First-principles data

Calculations on a Cl atom (bonded to Ti of the surface) of the adsorbed product of the step SiCl3* → SiCl2* + Cl* (earlier: Si2Cl6 dissociates at its bond to SiCl3; SiCl3 = trichlorosilyl) on clean (100)-oriented TiN surface (adsorbate coverage of 0.86 per nm²) with PBEsol ΔSCF on r²SCAN+rVV10 geometries (remark: its lab check passed, but had no case like this; the program warned about the relaxation's electronic state; the product may have lower forms) yield a core-level Cl 2p3/2 binding energy (from the Fermi level, calibrated to one measured line) of 197.86 eV. Calculations on a Cl atom (in Cl3Si; bonded to Si, and to W of the surface; one of 2 alike) of the adsorbed product of the step SiCl4 → SiCl3* + Cl* on bare W(110) (coverage 0.88 per nm²) with PBEsol ΔSCF on r²SCAN+rVV10 geometries (remark: its lab check passed, but had no case like this; the product may have lower forms) yield a core-level Cl 2p3/2 binding energy (from the Fermi level, calibrated to one measured line) of 199.31 eV.